Computed values

W at the Σ5 (210)[001] symmetric tilt boundary in body-centred cubic Mo, solute coverage of 1.13 nm⁻²; GGA-PBEsol (remark: the same calculation in r2SCAN missed its lab check; the solute's site lies off the boundary plane); segregation energy from its most stable site in bulk Mo (negative if bound) (most stable site): -0.01 eV